DFT results

Calculations on a (001)-oriented surface of Ca<sub>2</sub>NiSn<sub>2</sub> (C2/m) (outermost layer Ca, subsurface Sn) with r²SCAN yield a mean of the two principal surface stresses (tension positive) of 0.9 N/m.

With r²SCAN, we obtain for the (001) surface of VO2(B) (C2/m) (ending in O over V) a mean of the two principal surface stresses (tension positive) of 1.8 N/m.

With r²SCAN, we obtain for a (10-11)-oriented surface of SrPd<sub>3</sub>Al<sub>2</sub> (P6/mmm) (outermost layer a half layer of Pd, subsurface Al) a mean of the two principal surface stresses (tension positive) of 0.4 N/m.

Calculations on the (13-1) surface of AgBS2 (C2/c) (ending in S over B) with r²SCAN+rVV10 yield a mean of the two principal surface stresses (tension positive) of 0.3 N/m.

With r²SCAN, we obtain for the (10-11) surface of CeNi2Al3 (P6/mmm) (ending in half a plane of Al over Ni) a mean of the two principal surface stresses (tension positive) of 0.6 N/m.

Calculations on the (100) surface of A15 Zr3Sn (Pm-3n) (ending in half a plane of Zr over Zr2Sn) with r²SCAN yield a mean of the two principal surface stresses (tension positive) of 1.6 N/m.

Calculations on a (001)-oriented surface of Sn<sub>2</sub>Se<sub>3</sub> (Pnma) (outermost layer Se, subsurface Sn) with r²SCAN+rVV10 yield a mean of the two principal surface stresses (tension positive) of 0.2 N/m.

With r²SCAN+rVV10, we obtain for a (001)-oriented surface of TiSnS<sub>3</sub> (Pnma) (outermost layer S, subsurface Sn) a mean of the two principal surface stresses (tension positive) of 0.2 N/m.

With r²SCAN, we obtain for a (010)-oriented surface of ScAgInSn (Pmmm) (outermost layer a half layer of AgSn, subsurface ScIn) a mean of the two principal surface stresses (tension positive) of 1.2 N/m.

Calculations on the (101) surface of MgMn2Se3 (Immm) (ending in MnSe over MgSe) with r²SCAN yield a mean of the two principal surface stresses (tension positive) of 0.7 N/m.

Calculations on a (100)-oriented surface of LuNi<sub>4</sub>Cd (F-43m) (outermost layer a half layer of Cd, subsurface 2 Ni) with r²SCAN yield a mean of the two principal surface stresses (tension positive) of 1.5 N/m.

Calculations on a (112)-oriented surface of YWN<sub>2</sub> (Pnma) (outermost layer N, subsurface N and YW) with r²SCAN yield a mean of the two principal surface stresses (tension positive) of 1.3 N/m.

With r²SCAN, we obtain for a (100)-oriented surface of Fe<sub>2</sub>NiGa inverse Heusler alloy (outermost layer a half layer of FeGa, subsurface FeNi) a mean of the two principal surface stresses (tension positive) of 3.1 N/m.

With r²SCAN+rVV10, we obtain for the (110) surface of CaLaSb4 (Cmmm) (ending in half a plane of LaSb2 over CaSb2) a mean of the two principal surface stresses (tension positive) of 0.2 N/m.

With r²SCAN, we obtain for the (0001) surface of HoB2 (P6/mmm) (ending in half a plane of Ho over 2 B) a mean of the two principal surface stresses (tension positive) of 3.9 N/m.

With r²SCAN, we obtain for a (0001)-oriented surface of Ba<sub>6</sub>Pd<sub>2</sub>Ag (P-31m) (outermost layer a half layer of Ag, subsurface 3 Ba) a mean of the two principal surface stresses (tension positive) of -0.1 N/m.

Calculations on the (0001) surface of hexagonal PuH3 (P63/mmc) (ending in H over PuH) with r²SCAN yield a mean of the two principal surface stresses (tension positive) of 0.9 N/m.

With r²SCAN, we obtain for a (102)-oriented surface of CuAgZn<sub>2</sub> (P4/mmm) (outermost layer Zn, subsurface CuAg) a mean of the two principal surface stresses (tension positive) of 2.5 N/m.

Calculations on the (201) surface of Gd2Au2Sn (P4/mbm) (ending in Au over Gd) with r²SCAN yield a mean of the two principal surface stresses (tension positive) of 0.7 N/m.

With r²SCAN, we obtain for the (0001) surface of rhombohedral BaBiO3 (R-3) (ending in half a plane of Bi over BaO3) a mean of the two principal surface stresses (tension positive) of 1.0 N/m.

With r²SCAN, we obtain for a (100)-oriented surface of Ga<sub>2</sub>SnO<sub>4</sub> (Ama2) (outermost layer a half layer of SnO, subsurface O) a mean of the two principal surface stresses (tension positive) of 0.1 N/m.

With r²SCAN, we obtain for the (101) surface of Ba3IrO7 (P4/mbm) (ending in BaO over O) a mean of the two principal surface stresses (tension positive) of 0.5 N/m.

Calculations on a (010)-oriented surface of Sm<sub>3</sub>Ir<sub>2</sub>Si<sub>2</sub> (Cmcm) (outermost layer 2 Sm, subsurface Ir) with r²SCAN yield a mean of the two principal surface stresses (tension positive) of 0.8 N/m.

Calculations on a (100)-oriented surface of SbAsTe<sub>3</sub> (C2/m) (outermost layer Te, subsurface AsTe) with r²SCAN+rVV10 yield a mean of the two principal surface stresses (tension positive) of 0.0 N/m.